Simulation summary

r2SCAN+rVV10 predicts that a top Sn atom (originally bonded to 5 O and 1 F) carrying 3 CH3 (the surface has 3 F fewer) on rutile SnO2(110) fluorinated to a coverage of 9.3 F atoms/nm² (A = 1.29 nm² per surface cell) (remark: a state may be metastable; sensitive to the slab's thickness) has a Bader net atomic charge (NAC) of Sn of 1.74 e, a total Bader charge of the ligands of -0.92 e, a displacement of the Sn atom away from the surface of 3.26 angstrom, a shortest surface bond of the Sn atom of 2.10 angstrom and a number of bonds still linking the Sn atom to the surface of 1.
r2SCAN+rVV10 gives Sn_Te in zinc blende cadmium telluride [F-43m, cubic] (remark: this charge state isn't settled) a Bader charge on Sn for defect charge state q = 0 of -0.09 e.
r2SCAN+rVV10 predicts that Sn_As in arsenic selenide [C2/m, monoclinic] (4i Wyckoff site, 6 Se neighbours, mean distance 2.68 Å) has a Bader charge on Sn for defect charge state q = +1 of 1.37 e and a Bader charge on Sn for defect charge state q = 0 of 1.21 e.
r²SCAN gives Sn on Ga's site in CuAu-ordered GaAlAs2 [P-4m2] (an ordered alloy) a Bader charge on Sn for defect charge state q = +1 of 0.87 e.
r2SCAN+rVV10 predicts that Sn on Ge's site in cristobalite-like GeSe2 [I-42d] has a Bader charge on Sn for defect charge state q = 0 of 1.26 e and a Bader charge on Sn for defect charge state q = -2 of 0.93 e.
r²SCAN predicts that Sn_C in boron carbide [Cm, monoclinic] (at the 2a Wyckoff position with 6 B nearest neighbours, average distance 1.74 Å) has a Bader charge on Sn for defect charge state q = 0 of 0.75 e and a Bader charge on Sn for defect charge state q = -2 of 0.79 e.
r²SCAN gives Sn_Al in yttrium aluminum nitride (YAl3N4) [Cm, monoclinic] (ordered-alloy cell, site 2a, N coordination number 4, mean interatomic distance to these N atoms 1.96 Å) (remark: this charge state isn't settled) a Bader charge on Sn for defect charge state q = +1 of 1.92 e and a Bader charge on Sn for defect charge state q = -1 of 0.99 e.
r2SCAN+rVV10 gives a top Sn atom (originally bonded to 6 F) carrying 1 CH3 (the surface has 1 F fewer) on (001) facet of SnF4 (A = 1.65 nm² per surface cell) a Bader net atomic charge (NAC) of Sn of 2.47 e, a total Bader charge of the ligands of -0.14 e, a displacement of the Sn atom away from the surface of 0.15 angstrom, a shortest surface bond of the Sn atom of 2.09 angstrom and a number of bonds still linking the Sn atom to the surface of 4.
r²SCAN gives Sn_As in zinc blende aluminum arsenide a Bader charge on Sn for defect charge state q = +2 of -0.97 e, a Bader charge on Sn for defect charge state q = 0 of -1.76 e and a Bader charge on Sn for defect charge state q = -1 of -2.18 e.
r²SCAN gives Sn on B's site in zinc-blende BP [F-43m] a Bader charge on Sn for defect charge state q = +1 of 1.02 e.